Simulation summary

compound	system	functional	remark	maximum displacement of the membrane atoms [angstrom]	net spin magnetisation [μB]	maximum magnitude of an atomic moment opposed to the main moment, PAW-sphere integrated [μB]	m_max in the PAW sphere [μB]
one HF molecule on free-standing monolayer 1H-MoS2 with a vacancy of one Mo and three of its S neighbours (cut from the upper face)	dissociated and chemisorbed	r2SCAN+rVV10	the defect has reconstructed, with an atom moved to another site; one such state, which may not be the lowest	0.74	0.00	0.17	0.34